Sc6Sn2O(0001) slab (P-3m1, #164), 15.3-Å-thick slab / r2SCAN / computed band-gap energy 0.00 eV
digallium tetraiodide(100) slab (C2, #5), 12.4-Å-thick slab / r2SCAN / electron affinity 3.86 eV
Cr2NbMoN4 (P3m1), C substituting for N (next to 3 Cr and 3 Nb), 1 in 16 / r2SCAN / substitution energy E_sub 1.17 eV
Rh4NiIn5(110) slab (P4/mmm, #123), 8.8-Å-thick slab / HSE06 / electronic density of states near the Fermi level (within about 0.2 eV) 0.413 states/eV per atom
Rb2Bi2O5 (P1, #1) / PBEsol (remark: doubtful: the cells may differ in a second way, such as a distortion that only some of them made, so their differences needn't come from the stated change) / conduction-band effective mass 2.00 mₑ
In4AlP4Sb(11-20) slab (Cm, #8), 8.4-Å-thick slab / HSE06 / computed smallest valence-to-conduction band gap at the same k-point 1.819 eV
TiTaO4(001) slab (P2/c, #13), 7.5-Å-thick slab / r2SCAN / average nearest-neighbor distance ⟨dNN⟩ 1.914 Å / slab thickness between the outermost nuclei 6.667 Å / minimum atomic pair distance r_min 1.845 Å
V8Ir(100) slab (I4/mmm, #139), 4.4-Å-thick slab / r2SCAN / average nearest-neighbor distance ⟨dNN⟩ 2.443 Å / slab thickness between the outermost nuclei 2.725 Å / minimum atomic pair distance r_min 2.400 Å